DFT results

[PBEsol] Ba1 Ca1 O6 Ti2 (space group P4/mmm, #123), keeping the BaSrTi2O6 lattice: lowest optical phonon at the zone centre (negative if imaginary) = -156.6 cm⁻¹, mean electronic relative permittivity = 6.575, long-wavelength refractive index (mean over directions) = 2.564, birefringence (extraordinary less ordinary index) = 0.008
[optB88-vdW] Y2O3 (yttrium sesquioxide) (space group C2/m, #12), under 2 GPa pressure (remark: doubtful: it includes the strain energy of another functional's geometry): enthalpy relative to the R-3c structure = -10.96 meV/atom
[SCAN] Hf3 O8 V1 (space group Pmm2, #25): largest spin moment on one atom = 1.017 μB
[PBEsol] Mg3ZnTe4 (space group Pm-3m): formation energy = -0.65 eV/atom